HSE06@PBE run on ordered Cd0.8Zn0.2Te (Imm2), (100) face, 4.6 Å film finished: computed bandgap = 2.69 eV; vs measured: Cd0.8Zn0.2Te (alloy, F-43m): optical gap = 1.57 eV (300 K, transmission cut-on energy, optical transmission)
PBE run on ordered Ge0.5SiSn0.5C (P3m1) finished: density of electronic states g(E) within roughly 0.2 eV on either side of the Fermi level = 0.128 states/eV per atom
PBE run on rock-salt ScN (Fm-3m), (001) surface, 11.3 Å film finished: E_vac − E_VBM = 3.56 eV
PBE run on ordered Sc0.5Al0.5N (P3m1), (11-20) face, 5.0 Å film finished: conduction band minimum below the vacuum level = 2.57 eV
r2SCAN run on BiSbSeTe2 (Cm) finished: mean interatomic distance between selenium and its 3 nearest neighbouring atoms = 2.937 Å
PW91 run on ordered Cs0.5K0.5Br (R-3m), (11-20) face, 9.9 Å film finished: conduction band minimum below the vacuum level = 1.73 eV
r2SCAN run on ordered Zn0.5Cd0.5Ni2O4 (F-43m) finished: density of electronic states g(E) within roughly 0.4 eV on either side of the Fermi level = 0.434 states/eV per atom, spin polarization near E_F = 99.96 %, largest on-site spin moment = 0.942 μB
PBE run on CuZnS2 (P3m1) finished: lowest q = 0 optical phonon frequency ν_opt (minus sign if imaginary) = 50.77 cm^-1